First-principles data

When the reaction CH3OH* + Br* → CH3O* + HBr* on Mo(110) precovered with 5.3 Br per nm² (1.12 nm² cell) is calculated with rev-vdW-DF2 (remark: this method missed its lab check on clean surfaces' barriers; the layer rearranges into a higher form than its reference, and a lower one may exist), the activation energy relative to the separately adsorbed reactants is 1.33 eV and the Ea of the reverse step, with the products adsorbed apart as the reference is 0.58 eV. We ran r²SCAN+rVV10//rev-vdW-DF2 on the reaction acac* + HCOOH* → Hacac* + HCOO* on Ru(10-15) (Hacac: acetylacetone (enol), acac: acetylacetonate) (remark: the same calculation in rev-vdW-DF2 missed its lab check; the barrier may be too low, as DFT didn't follow the whole path) and found that its activation energy relative to the separately adsorbed reactants is 0.39 eV. We ran optB88-vdW//rev-vdW-DF2 on the reaction Ir(acac)* + O* → Ir* + CH3C(O)2CHC(CH3)O* on Ir(211) (acac: acetylacetonate) (remark: the same calculation in rev-vdW-DF2 missed its lab check; the barrier may be too low, as DFT didn't follow the whole path; only an estimate, as no saddle converged) and found that its activation energy relative to the separately adsorbed reactants is 1.54 eV. When the Rh(CH2CHCH2)3* + H* → Rh(CH2CHCH2)2* + CH3CHCH2* step on the (111) surface of Rh is calculated with RPBE//rev-vdW-DF2 (remark: only an estimate, as no saddle converged), the activation energy relative to the separately adsorbed reactants is 0.43 eV.